Simulation summary

SnTiMgO$_{5}$ (Cmc2$_{1}$) by r²SCAN (remark: doubtful: it includes the strain energy of another functional's geometry) → ΔE$_{mix}$ vs. Cmcm MgTi$_{2}$O$_{5}$ and Cmcm MgSn$_{2}$O$_{5}$ 25.73 meV per atom